Relaxed structures from a DFT study of these cases:
- an O vacancy with added H near the interface of Hf0.5Zr0.5O2/SiO2 on Si(001)
- an O vacancy near the interface of Hf0.5Zr0.5O2/SiO2 on Si(001)

They can include metastable forms and reference structures, such as a clean host or a free molecule. Learned potentials proposed many of the starting structures, and made any amorphous part.

A periodic cell (H5Hf17O129Si122Zr16, charge +3), relaxed in r2SCAN:
289
Lattice="10.8885 0 0 0 10.8885 0 1.0861 -0.355 38.0228" pbc="T T T"
O 2.855 2.742 0.087
O 8.33 8.114 0.163
Si 4.032 3.868 0.268
Si 9.459 9.283 0.271
Si 1.6 1.741 0.394
Si 2.012 7.072 0.4
Si 4.114 9.4 0.412
Si 7.21 6.978 0.488
Si 7.514 1.812 0.579
Si 9.187 3.588 0.596
Si 2.835 0.066 1.608
Si 0.245 8.168 1.557
Si 8.483 0.03 1.725
Si 5.672 2.797 1.651
Si 3.037 5.47 1.724
Si 5.644 8.205 1.739
Si 0.113 2.774 1.839
Si 8.319 5.396 1.794
Si 4.275 1.392 2.975
Si 9.79 6.805 3.001
Si 1.54 9.551 3.001
Si 1.568 4.163 3.068
Si 4.356 6.813 3.127
Si 7.039 9.578 3.052
Si 9.797 1.307 3.189
Si 6.933 4.117 3.155
Si 5.636 0.04 4.389
Si 2.937 2.749 4.388
Si 8.359 2.719 4.442
Si 0.222 5.499 4.446
Si 2.923 8.201 4.389
Si 8.412 8.176 4.382
Si 0.266 -0.037 4.503
Si 5.656 5.478 4.543
Si 1.615 1.383 5.8
Si 6.992 1.374 5.785
Si 4.263 4.092 5.811
Si 9.742 4.101 5.781
Si 7.067 6.845 5.816
Si 1.58 6.856 5.785
Si 9.747 9.509 5.804
Si 4.294 9.554 5.769
Si 8.372 0.008 7.127
Si 0.222 2.739 7.148
Si 2.919 5.482 7.148
Si 2.962 0.026 7.176
Si 5.651 2.74 7.154
Si 8.403 5.459 7.181
Si 0.22 8.17 7.178
Si 5.67 8.203 7.152
Si 4.326 1.389 8.537
Si 9.727 1.37 8.492
Si 1.571 4.125 8.507
Si 7.015 4.089 8.519
Si 4.303 6.819 8.504
Si 9.76 6.816 8.55
Si 1.583 9.539 8.52
Si 7.038 9.559 8.517
Si 5.707 0.038 9.891
Si 11.069 -0.005 9.857
Si 8.366 2.714 9.884
Si 2.964 2.792 9.856
Si 11.108 5.449 9.911
Si 5.654 5.453 9.88
Si 2.962 8.185 9.883
Si 8.384 8.189 9.891
Si 1.573 1.397 11.106
Si 9.706 4.086 11.236
Si 1.596 6.822 11.245
Si 7.005 6.824 11.226
Si 4.368 9.546 11.216
Si 7.04 1.369 11.317
Si 4.324 4.108 11.294
Si 9.717 9.548 11.287
Si 2.977 0.093 12.429
Si 11.094 2.674 12.502
Si 2.975 5.511 12.639
Si 8.336 5.465 12.597
Si 5.712 8.193 12.641
Si 11.115 8.177 12.602
Si 8.349 -0.028 12.729
Si 5.685 2.74 12.69
Si 1.562 4.057 13.811
Si 1.68 9.604 13.768
Si 9.729 6.813 13.946
Si 4.296 1.312 13.959
Si 9.802 1.329 13.977
Si 4.291 6.921 14.04
Si 7.009 4.14 14.069
Si 7.022 9.488 14.182
Si 2.655 2.493 15.139
Si 10.921 5.2 15.124
Si 0.58 0.172 15.205
Si 8.727 2.984 15.216
Si 3.319 8.755 15.201
Si 5.112 10.398 15.263
Si 5.852 5.796 15.368
Si 8.25 7.841 15.483
O 1.577 1.381 15.666
O 9.826 4.105 15.763
O 7.07 6.775 15.872
H 0.75 5.872 16.234
O 8.133 2.208 16.547
O 3.113 3.188 16.55
O 11.279 10.237 16.631
H 5.368 -0.072 16.675
O 2.542 8.564 16.677
O 5.04 5.472 16.768
O 8.982 8.112 16.966
Si 1.402 9.334 17.531
O 6.449 3.656 17.919
Si 7.8 2.783 18.006
Si 2.548 3.371 18.043
O 1.041 4.038 18.042
Si 5.25 4.708 18.16
O 10.013 5.979 18.23
Si 9.857 7.591 18.215
O 11.319 8.271 18.3
O 9.17 3.51 18.529
Si 10.479 4.477 18.645
O 3.795 4.203 18.727
O 2.196 10.213 18.66
O 2.415 1.974 18.841
O 7.336 1.621 19.022
O 5.886 5.642 19.35
Si 2.064 0.62 19.612
O 9.099 8.008 19.657
O 6.313 10.189 19.939
O 11.384 0.65 20.083
O 8.866 -0.054 20.181
Si 7.341 0.545 20.182
O 10.764 4.521 20.26
Si 6.363 5.356 20.857
Si 10.194 0.224 21.026
O 2.938 0.53 20.977
O 7.88 4.857 21.203
Si 9.134 8.408 21.198
Hf 5.811 8.909 21.311
O 5.325 4.272 21.533
O 6.336 6.856 21.527
O 10.337 9.506 21.636
O 7.145 1.168 21.668
O 3.192 5.757 21.721
Zr 9.821 5.044 21.814
O 3.991 8.283 21.864
O 7.777 8.867 22.008
O 9.477 7.063 22.111
O 1.413 7.638 22.196
O 10.121 1.135 22.336
O 2.884 3.138 22.276
Si 3.901 4.398 22.258
Si 2.928 7.191 22.401
O 5.205 10.386 22.611
H 8.481 2.267 22.785
Hf 3.154 1.056 22.851
O 11.31 4.811 23.163
Zr 7.575 6.829 23.395
Zr 0.676 9.079 23.384
O 2.409 9.957 23.38
Hf 6.509 0.856 23.548
O 4.907 2.01 23.576
O 1.45 1.767 23.725
O 8.375 2.222 23.757
O 6.46 5.182 23.819
O 3.838 4.652 23.91
O 8.859 5.02 23.894
O 3.293 7.257 24.071
O 5.852 7.722 24.105
Hf 1.862 3.822 24.224
Zr 4.358 9.259 24.221
Hf 10.453 1.539 24.313
O 10.62 10.512 24.727
O 11.462 7.741 24.831
O 8.767 7.496 24.879
O 6.197 10.205 24.916
O 3.676 0.359 25.028
Zr 10.425 5.911 24.954
Hf 5.016 6.001 25.027
Zr 7.428 3.779 25.051
O 10.974 3.261 25.339
O 6.681 1.764 25.456
O 1.471 5.469 25.52
Zr 4.546 2.225 25.746
O 2.684 2.989 25.93
O 5.551 4.074 25.915
O 3.706 8.803 26.128
Hf 2.186 7.31 26.162
O 6.75 6.249 26.324
O 3.81 6.092 26.596
O 8.574 9.756 26.555
O 1.365 0.801 26.801
O 9.837 1.464 26.809
O 9.774 5.96 26.762
Zr 6.733 10.608 26.841
O 7.999 3.783 26.92
Hf 8.286 7.619 26.893
O 1.256 9.132 26.929
Hf 10.471 10.384 26.889
Zr 2.97 10.524 26.986
O 4.77 0.86 27.327
Hf 0.968 2.757 27.277
O 6.521 8.744 27.61
Zr 6.519 4.949 27.972
O 9.955 7.972 28.088
O 7.296 1.123 28.193
O 1.943 6.911 28.159
O 10.38 3.9 28.257
Hf 8.873 2.462 28.373
O 2.283 3.788 28.381
O 4.923 3.687 28.473
Zr 3.406 5.488 28.625
O 8.007 6.224 28.641
Hf 9.926 5.833 28.91
O 5.252 6.404 28.939
O 10.566 10.397 28.901
O 2.707 9.796 28.961
Zr 11.692 8.525 29.084
Zr 5.628 1.899 29.247
O 0.935 1.872 29.327
O 7.345 3.466 29.406
Hf 5.803 8.337 29.495
O 5.436 10.471 29.649
O 3.745 1.517 29.887
O 11.072 6.922 30.185
O 9.271 1.883 30.269
Hf 2.354 2.956 30.291
O 2.911 5.074 30.464
O 7.421 8.232 30.457
Hf 3.646 10.389 30.585
Zr 10.877 0.52 30.678
O 9.555 4.695 30.791
O 4.406 8.489 30.934
O 11.696 9.375 30.971
O 5.836 2.543 31.271
Zr 7.924 3.266 31.479
O 1.974 0.889 31.619
O 1.025 3.661 31.7
Si 10.574 4.506 32.035
Si 7.727 8.408 32.04
O 3.487 3.345 32.14
O 7.055 4.963 32.113
O 2.397 7.211 32.327
O 9.177 7.817 32.293
Hf 11.165 7.868 32.279
O 9.881 0.174 32.373
O 7.493 9.959 32.391
Si 4.84 2.591 32.577
Zr 2.525 5.171 32.605
O 7.771 1.709 32.662
O 11.236 5.808 32.704
O 3.173 9.84 32.714
O 6.49 7.608 32.824
O 4.288 1.079 32.871
Si 8.398 0.269 33.023
Si 2.751 0.488 33.035
O 4.721 5.958 33.031
O 9.727 3.603 33.114
Hf 4.047 7.964 33.055
Si 6.375 5.954 33.175
O 5.446 3.308 33.899
O 11.179 8.76 34.018
O 1.928 0.803 34.342
O 2.435 5.234 34.536
O 8.247 0.097 34.63
O 7.199 5.842 34.565
Si 9.971 3.453 34.8
O 3.401 7.646 34.885
O 11.502 2.893 35.095
O 8.761 2.536 35.302
O 3.481 2.558 35.344
O 9.647 4.94 35.321
O 9.248 7.492 35.301
Si 1.952 1.969 35.498
Si 5.107 2.813 35.451
Si 10.732 8.178 35.464
O 6.185 1.581 35.589
Si 8.49 6.079 35.552
Si 2.43 6.499 35.563
Si 7.798 1.268 35.659
O 11.807 7.015 35.792
O 5.434 3.835 36.672
O 10.801 9.262 36.687
O 1.872 1.281 36.954
O 2.86 5.928 37.007
O 7.875 6.004 37.044
O 8.163 0.815 37.145
H 5.845 9.611 37.218
H 10.735 3.639 37.272
O 4.115 7.909 37.955

A periodic cell (H5Hf17O129Si122Zr16, net moment 1 μB), relaxed in r2SCAN:
289
Lattice="10.8885 0 0 0 10.8885 0 1.0861 -0.355 38.0228" pbc="T T T"
O 2.864 2.757 0.134
O 8.325 8.136 0.189
Si 4.04 3.885 0.279
Si 9.464 9.296 0.259
Si 1.603 1.759 0.407
Si 2.012 7.079 0.387
Si 4.115 9.416 0.426
Si 7.208 6.992 0.482
Si 7.516 1.822 0.568
Si 9.19 3.598 0.603
Si 0.244 8.174 1.544
Si 2.832 0.078 1.615
Si 5.678 2.805 1.65
Si 8.486 0.041 1.716
Si 3.034 5.484 1.723
Si 5.643 8.211 1.742
Si 0.11 2.782 1.85
Si 8.313 5.406 1.791
Si 4.277 1.401 2.979
Si 9.788 6.814 2.998
Si 1.535 9.553 3.002
Si 7.04 9.59 3.05
Si 1.566 4.175 3.073
Si 4.35 6.822 3.132
Si 9.79 1.313 3.194
Si 6.933 4.124 3.158
Si 5.632 0.043 4.387
Si 8.353 2.723 4.442
Si 2.932 2.756 4.383
Si 0.216 5.506 4.443
Si 2.916 8.206 4.39
Si 8.407 8.182 4.375
Si 0.259 -0.035 4.5
Si 5.65 5.482 4.54
Si 1.61 1.387 5.797
Si 6.985 1.378 5.787
Si 4.255 4.096 5.812
Si 9.736 4.106 5.781
Si 1.571 6.86 5.788
Si 7.061 6.85 5.813
Si 9.738 9.511 5.805
Si 4.288 9.558 5.771
Si 8.361 0.008 7.124
Si 0.213 2.74 7.142
Si 5.639 2.74 7.15
Si 2.909 5.483 7.145
Si 5.661 8.203 7.148
Si 2.952 0.029 7.171
Si 8.393 5.46 7.174
Si 0.207 8.17 7.175
Si 4.315 1.389 8.539
Si 9.717 1.369 8.489
Si 1.561 4.124 8.506
Si 7.001 4.091 8.514
Si 4.293 6.819 8.505
Si 1.571 9.538 8.515
Si 7.026 9.558 8.518
Si 9.745 6.815 8.552
Si 11.055 -0.013 9.848
Si 5.688 0.03 9.889
Si 8.348 2.711 9.87
Si 2.952 2.79 9.854
Si 11.095 5.446 9.905
Si 5.643 5.452 9.877
Si 2.948 8.184 9.877
Si 8.366 8.185 9.892
Si 1.561 1.386 11.099
Si 9.685 4.082 11.222
Si 1.583 6.821 11.242
Si 6.985 6.823 11.237
Si 4.347 9.539 11.224
Si 7.024 1.363 11.308
Si 4.311 4.111 11.293
Si 9.705 9.54 11.286
Si 2.955 0.084 12.435
Si 11.067 2.657 12.471
Si 2.96 5.516 12.637
Si 8.327 5.46 12.588
Si 11.104 8.172 12.602
Si 8.327 -0.038 12.718
Si 5.668 2.732 12.678
Si 5.676 8.181 12.656
Si 1.534 4.041 13.762
Si 1.659 9.599 13.785
Si 9.72 6.806 13.947
Si 4.276 1.312 13.958
Si 9.783 1.318 13.958
Si 6.996 4.131 14.049
Si 4.251 6.921 14.081
Si 7 9.479 14.179
Si 2.622 2.501 15.114
Si 10.922 5.181 15.105
Si 0.545 0.165 15.213
Si 8.71 2.97 15.193
Si 3.283 8.78 15.257
Si 5.098 10.404 15.266
Si 5.83 5.762 15.363
Si 8.231 7.831 15.478
O 1.555 1.376 15.632
O 9.825 4.081 15.707
O 7.045 6.761 15.816
H 0.803 5.821 16.195
O 8.122 2.185 16.5
O 3.047 3.254 16.489
O 11.216 10.249 16.632
H 5.372 -0.05 16.667
O 2.517 8.67 16.735
O 5.074 5.405 16.766
O 8.935 8.089 16.948
Si 1.305 9.356 17.596
O 6.412 3.527 17.911
Si 7.792 2.687 18.001
Si 2.53 3.337 18.022
O 9.996 5.894 18.041
O 1.007 3.953 18.079
Si 5.253 4.625 18.166
Si 9.797 7.498 18.198
O 11.251 8.203 18.235
O 9.153 3.447 18.502
O 2.536 1.885 18.7
O 3.768 4.182 18.686
Si 10.44 4.453 18.654
O 1.974 10.225 18.787
O 7.371 1.441 18.911
O 5.889 5.534 19.349
O 9.012 7.777 19.615
Si 2.053 0.698 19.679
O 6.537 10 19.903
O 9.056 0.055 20.247
Si 7.466 0.431 20.155
O 11.442 1.078 20.173
O 10.678 4.643 20.242
Si 6.321 5.176 20.872
O 2.983 0.577 20.981
Si 10.137 0.923 21.079
O 7.779 4.536 21.149
H 9.627 2.346 21.241
Si 9.209 8.06 21.199
Hf 5.936 8.759 21.295
O 5.232 4.136 21.506
O 6.325 6.66 21.547
O 7.159 1.12 21.577
O 10.402 9.017 21.56
O 3.22 5.72 21.818
Zr 9.678 4.563 21.878
O 4.072 8.222 21.949
O 9.35 6.628 22.043
O 7.846 8.593 22.002
O 2.779 3.138 22.274
Si 3.864 4.323 22.317
O 1.465 7.625 22.299
Si 2.953 7.164 22.474
O 10.415 0.453 22.597
O 5.455 10.215 22.563
Hf 3.083 1.097 22.92
O 11.239 4.668 23.194
Zr 11.49 9.247 23.228
O 2.462 9.974 23.286
O 4.992 1.911 23.416
Zr 7.585 6.702 23.387
Hf 6.638 0.836 23.472
O 1.363 1.772 23.781
O 6.448 5.053 23.846
O 8.512 2.118 23.904
O 3.88 4.494 23.99
O 8.84 4.971 23.976
O 3.346 7.19 24.128
O 5.873 7.644 24.099
Zr 4.399 9.219 24.114
Hf 1.825 3.734 24.299
Hf 10.366 1.455 24.474
Zr 10.472 6.002 24.829
O 8.762 7.506 24.828
O 11.478 7.818 24.763
O 6.173 10.193 24.883
O 10.689 10.43 24.919
O 3.652 0.373 24.975
Zr 7.503 3.655 25.033
Hf 5.041 5.953 25.049
O 6.616 1.723 25.438
Zr 4.488 2.313 25.521
O 10.977 3.191 25.46
O 1.454 5.499 25.48
O 5.611 4.08 26.027
O 2.647 3.008 26.077
Hf 2.175 7.349 26.087
O 3.707 8.835 26.054
O 6.73 6.315 26.343
O 8.503 9.788 26.506
O 3.803 6.101 26.608
O 9.835 6.042 26.704
Zr 6.679 -0.213 26.764
Hf 8.281 7.658 26.819
O 1.354 0.776 26.909
O 9.807 1.384 26.873
O 8.028 3.781 26.93
Hf 10.432 10.255 26.939
Zr 2.996 10.565 26.902
O 1.312 9.127 26.956
O 4.713 0.914 27.301
Hf 0.975 2.733 27.312
O 6.481 8.811 27.602
Zr 6.516 4.958 27.931
O 9.99 8.163 27.951
O 1.896 6.893 28.135
O 7.246 1.148 28.192
Hf 8.854 2.45 28.35
O 10.358 3.897 28.281
O 2.223 3.859 28.457
O 4.891 3.763 28.558
Zr 3.406 5.526 28.602
O 8.064 6.246 28.589
Hf 9.967 5.846 28.796
O 5.264 6.45 28.936
O 2.78 9.768 28.921
O 10.626 10.415 28.989
Zr 0.876 8.555 29.058
Zr 5.577 1.925 29.194
O 0.947 1.91 29.418
O 7.326 3.477 29.4
Hf 5.795 8.382 29.458
O 5.408 10.51 29.687
O 3.725 1.537 29.924
O 10.999 7.004 30.15
O 9.26 1.891 30.279
Hf 2.38 3.011 30.306
O 7.418 8.268 30.435
O 2.929 5.157 30.495
Hf 3.61 10.395 30.57
Zr 10.906 0.552 30.69
O 9.564 4.701 30.794
O 4.412 8.506 30.955
O 0.96 9.397 30.983
O 5.845 2.554 31.281
Zr 7.927 3.276 31.42
O 2.003 0.912 31.682
O 1.053 3.709 31.736
Si 10.582 4.541 32.029
Si 7.725 8.458 32.008
O 7.082 4.982 32.118
O 3.514 3.396 32.162
Hf 11.173 7.912 32.226
O 2.401 7.256 32.349
O 9.184 7.906 32.294
O 9.885 0.158 32.389
O 7.465 10.004 32.384
Si 4.866 2.637 32.584
Zr 2.529 5.216 32.575
O 7.806 1.757 32.687
O 11.232 5.86 32.683
O 6.516 7.637 32.819
O 3.244 9.88 32.774
Si 8.399 0.297 33.006
O 4.315 1.152 32.978
O 4.747 5.989 33.04
Hf 4.074 7.997 33.028
Si 2.798 0.52 33.07
O 9.771 3.637 33.142
Si 6.398 5.983 33.156
O 5.465 3.364 33.92
O 11.208 8.765 34.012
O 1.962 0.821 34.385
O 2.438 5.258 34.534
O 8.241 0.117 34.626
O 7.22 5.873 34.563
Si 9.996 3.479 34.799
O 3.435 7.672 34.897
O 11.521 2.918 35.138
O 8.798 2.554 35.331
O 9.274 7.508 35.321
O 3.497 2.599 35.401
O 9.662 4.955 35.36
Si 10.764 8.192 35.446
Si 1.973 1.997 35.513
Si 5.124 2.854 35.45
Si 8.505 6.098 35.544
Si 2.46 6.524 35.542
Si 7.814 1.294 35.645
O 6.204 1.626 35.613
O 11.842 7.05 35.831
O 5.444 3.86 36.698
O 10.803 9.278 36.686
O 1.881 1.307 36.978
O 2.885 5.941 36.999
O 7.876 6.031 37.042
O 8.169 0.825 37.14
H 5.851 9.632 37.238
H 10.76 3.66 37.294
O 4.115 7.929 37.975

A periodic cell (H5Hf17O129Si122Zr16, charge +1), relaxed in r2SCAN:
289
Lattice="10.8885 0 0 0 10.8885 0 1.0861 -0.355 38.0228" pbc="T T T"
O 2.859 2.716 0.114
O 8.327 8.095 0.189
Si 4.029 3.85 0.29
Si 9.458 9.263 0.283
Si 1.593 1.725 0.404
Si 2.005 7.043 0.389
Si 4.11 9.374 0.422
Si 7.204 6.961 0.504
Si 7.507 1.792 0.574
Si 9.181 3.564 0.606
Si 2.825 0.039 1.607
Si 0.242 8.137 1.552
Si 8.473 0.007 1.722
Si 5.67 2.769 1.655
Si 3.023 5.447 1.726
Si 5.635 8.179 1.75
Si 0.104 2.746 1.849
Si 8.309 5.369 1.799
Si 4.271 1.358 2.976
Si 9.787 6.773 3.002
Si 1.536 9.515 3.002
Si 1.561 4.134 3.076
Si 4.346 6.781 3.133
Si 7.035 9.552 3.057
Si 9.787 1.275 3.194
Si 6.93 4.083 3.163
Si 5.627 0.003 4.388
Si 2.93 2.713 4.382
Si 8.351 2.681 4.444
Si 0.214 5.464 4.446
Si 8.406 8.141 4.375
Si 2.915 8.165 4.389
Si 5.646 5.441 4.54
Si 0.258 10.813 4.497
Si 1.61 1.342 5.795
Si 6.985 1.333 5.786
Si 4.256 4.05 5.809
Si 9.736 4.061 5.782
Si 1.573 6.816 5.786
Si 7.062 6.807 5.812
Si 4.288 9.513 5.77
Si 9.74 9.467 5.802
Si 8.363 -0.038 7.12
Si 0.216 2.694 7.14
Si 5.641 2.695 7.147
Si 2.91 5.436 7.141
Si 5.664 8.158 7.145
Si 2.953 -0.017 7.167
Si 8.395 5.415 7.171
Si 0.21 8.124 7.171
Si 4.32 1.34 8.532
Si 9.721 1.32 8.484
Si 7.008 4.042 8.509
Si 1.565 4.075 8.503
Si 4.298 6.769 8.498
Si 9.752 6.766 8.545
Si 1.575 9.491 8.51
Si 7.032 9.509 8.514
Si 11.06 -0.061 9.843
Si 2.957 2.738 9.848
Si 5.698 -0.014 9.881
Si 8.356 2.661 9.866
Si 5.648 5.4 9.868
Si 11.099 5.395 9.901
Si 2.953 8.135 9.865
Si 8.375 8.134 9.883
Si 1.566 1.336 11.095
Si 9.695 4.024 11.222
Si 1.59 6.77 11.229
Si 6.999 6.763 11.222
Si 4.357 9.49 11.204
Si 7.035 1.315 11.305
Si 4.323 4.051 11.284
Si 9.711 9.491 11.278
Si 2.967 0.032 12.418
Si 11.077 2.603 12.479
Si 8.329 5.394 12.584
Si 2.968 5.455 12.615
Si 5.695 8.132 12.622
Si 11.11 8.119 12.587
Si 8.339 -0.086 12.713
Si 5.682 2.679 12.681
Si 1.553 3.99 13.764
Si 1.674 9.542 13.761
Si 4.289 1.248 13.948
Si 9.728 6.743 13.923
Si 9.796 1.257 13.97
Si 4.282 6.854 14.028
Si 7.011 4.067 14.069
Si 7.006 9.425 14.157
Si 2.648 2.446 15.107
Si 10.932 5.13 15.094
Si 0.581 0.11 15.201
Si 8.733 2.908 15.22
Si 3.303 8.679 15.197
Si 5.844 5.725 15.35
Si 5.098 10.328 15.253
Si 8.241 7.779 15.437
O 1.571 1.334 15.632
O 9.845 4.03 15.726
O 7.061 6.715 15.829
H 0.811 5.788 16.176
O 3.093 3.171 16.501
O 8.172 2.135 16.56
O 11.298 10.191 16.633
H 5.364 -0.137 16.66
O 5.04 5.406 16.747
O 2.511 8.471 16.659
O 8.985 8.065 16.894
Si 1.392 9.255 17.539
O 6.472 3.595 17.857
Si 7.82 2.722 18.02
Si 2.559 3.3 18.016
O 10.045 5.883 18.031
O 1.051 3.952 18.063
Si 5.271 4.638 18.14
Si 9.827 7.481 18.146
O 11.267 8.216 18.283
O 9.187 3.456 18.538
Si 10.489 4.444 18.639
O 2.454 1.863 18.736
O 3.817 4.115 18.695
O 2.228 10.107 18.658
O 7.323 1.58 19.037
O 5.911 5.574 19.31
Si 2.082 0.552 19.573
O 8.984 7.742 19.553
O 11.377 0.572 19.953
O 6.329 10.146 19.967
O 8.884 -0.093 20.128
Si 7.369 0.501 20.207
O 10.74 4.634 20.232
Si 6.366 5.322 20.837
Si 10.281 -0.121 20.866
O 2.919 0.55 20.957
Si 9.175 8.101 21.103
O 7.845 4.761 21.199
O 10.456 9.133 21.231
Hf 5.886 8.908 21.396
O 5.285 4.294 21.512
O 6.333 6.823 21.485
O 7.192 1.104 21.688
O 3.191 5.86 21.727
Zr 9.785 4.651 21.886
O 4.029 8.351 21.917
O 7.893 8.742 21.936
O 9.451 6.826 22.089
O 2.878 3.221 22.23
Si 3.88 4.483 22.25
O 1.442 7.791 22.263
O 10.468 0.306 22.411
H 10.223 2.792 22.391
Si 2.927 7.283 22.441
O 5.252 10.436 22.642
Hf 3.173 1.131 22.828
O 11.361 5.014 23.172
Zr 7.612 6.772 23.334
Zr 11.519 9.339 23.289
O 2.441 10.064 23.382
Hf 6.572 0.935 23.585
O 4.923 2.073 23.619
O 1.507 1.846 23.662
O 6.479 5.167 23.832
O 3.821 4.718 23.901
Hf 10.37 1.647 24.029
O 8.376 2.106 23.983
O 8.879 5.018 23.957
O 5.868 7.753 24.01
O 3.311 7.318 24.103
Hf 1.821 3.885 24.185
Zr 4.398 9.311 24.212
O 10.686 -0.188 24.837
Zr 10.441 6.116 24.832
O 8.724 7.576 24.823
O 11.463 7.945 24.784
O 6.264 10.233 24.912
Zr 7.503 3.735 25.041
Hf 5.038 6.047 25.007
O 3.717 0.414 25.079
O 10.983 3.202 25.276
O 1.408 5.561 25.533
O 6.594 1.765 25.585
Zr 4.555 2.306 25.8
O 2.687 3.072 25.893
O 5.586 4.131 25.918
Hf 2.167 7.389 26.113
O 3.725 8.856 26.123
O 6.708 6.37 26.337
O 3.792 6.132 26.562
O 8.627 9.839 26.585
O 9.771 6.08 26.683
Zr 6.814 -0.173 26.823
O 1.466 0.874 26.927
O 8 3.832 26.94
Hf 8.296 7.68 26.854
Hf 10.53 10.518 26.884
O 1.278 9.2 26.964
Zr 3.016 10.556 27.015
O 9.932 1.561 27.073
Hf 0.922 2.812 27.206
O 4.73 0.932 27.387
O 6.529 8.857 27.621
Zr 6.501 5.004 27.924
O 1.917 6.948 28.133
O 9.951 8.003 28.123
O 7.303 1.208 28.236
O 10.391 4.01 28.255
O 4.918 3.689 28.411
O 2.265 3.806 28.366
Hf 8.884 2.585 28.461
Zr 3.363 5.525 28.566
O 8.002 6.267 28.602
Hf 9.932 5.934 28.858
O 5.216 6.45 28.917
O 10.6 10.414 28.949
O 2.761 9.798 28.982
Zr 11.702 8.581 29.09
Zr 5.622 1.952 29.268
O 0.885 1.945 29.409
O 7.296 3.547 29.455
Hf 5.783 8.379 29.469
O 5.436 10.528 29.701
O 3.735 1.564 29.931
O 11.07 6.98 30.205
O 9.243 1.951 30.344
Hf 2.339 3.003 30.278
O 2.917 5.12 30.441
O 7.381 8.23 30.465
Hf 3.651 10.43 30.611
Zr 10.878 0.559 30.689
O 9.533 4.749 30.8
O 4.425 8.53 30.965
O 11.744 9.42 30.998
O 5.821 2.596 31.307
Zr 7.906 3.316 31.499
O 1.968 0.923 31.66
O 1.026 3.739 31.708
Si 10.559 4.563 32.031
Si 7.7 8.458 32.035
O 7.063 5.024 32.147
O 3.469 3.398 32.158
O 2.388 7.262 32.329
O 9.161 7.901 32.301
Hf 11.15 7.917 32.263
O 9.861 0.192 32.387
O 7.454 10.016 32.361
Si 4.818 2.648 32.598
Zr 2.502 5.223 32.568
O 7.757 1.76 32.706
O 11.21 5.864 32.717
O 3.196 9.884 32.757
O 4.276 1.141 32.929
O 6.489 7.664 32.866
Si 8.374 0.306 33.013
O 4.72 6.003 33.038
Si 2.749 0.526 33.061
O 9.737 3.641 33.126
Hf 4.044 8.002 33.052
Si 6.368 6.008 33.194
O 5.426 3.361 33.928
O 11.183 8.771 34.037
O 1.921 0.823 34.373
O 2.426 5.252 34.514
O 8.218 0.103 34.624
O 7.179 5.88 34.596
Si 9.969 3.473 34.798
O 3.395 7.666 34.898
O 11.497 2.918 35.123
O 8.773 2.54 35.312
O 9.63 4.948 35.347
O 9.246 7.502 35.328
O 3.471 2.583 35.387
Si 1.944 1.992 35.517
Si 5.098 2.84 35.464
Si 2.43 6.504 35.547
Si 10.737 8.18 35.469
Si 7.791 1.28 35.65
O 6.181 1.611 35.6
Si 8.479 6.093 35.566
O 11.809 7.018 35.816
O 5.427 3.842 36.705
O 10.797 9.255 36.707
O 1.859 1.292 36.971
O 2.862 5.913 36.992
O 8.154 0.812 37.136
O 7.864 6.003 37.061
H 5.849 9.585 37.233
H 10.739 3.622 37.289
O 4.115 7.882 37.964
